(111) surface of germanium with every outermost atom terminated by a single hydrogen atom, etch step (*Ge)SiHCl2 + HCl(g) → *GeH + SiHCl3(g) (HCl breaking the last Si-Ge back bond), cell area 1.25 nm²; RPBE//r²SCAN+rVV10 (remark: r2SCAN+rVV10 missed its lab check on barriers); E_a (from the adsorbed state): 1.63 eV; ΔE_TS vs. isolated reactants: 1.69 eV; energy barrier for the back reaction from the adsorbed product complex: 2.29 eV; overall energy barrier (largest increase from any state to a subsequent one, including desorption): 1.69 eV
β-Si3N4(0001) slab with 6.0 NH2 and 6.0 NH surface sites per nm², reaction N-Zr(NH2)2(NMe2)* + NH3 → N-Zr(NH2)3* + HNMe2 (co-reactant's ligand exchange; following N-H* + Zr(NMe2)4 → N-Zr(NMe2)3* + HNMe2 and then N-Zr(NMe2)3* + NH3 → N-Zr(NH2)(NMe2)2* + HNMe2 and then N-Zr(NH2)(NMe2)2* + NH3 → N-Zr(NH2)2(NMe2)* + HNMe2; the grafted Zr is bonded to one N, one NH and one NH2 of the surface), cell area 1.50 nm²; r²SCAN+rVV10 (remark: this method missed its lab check on barriers); activation energy E_a measured from the adsorbed state: 0.82 eV; ΔE_TS (vs. separated reactants): 0.10 eV; back-reaction barrier from the surface-bound products: 0.41 eV; overall energy barrier including desorption (largest rise from any state to a subsequent one): 0.95 eV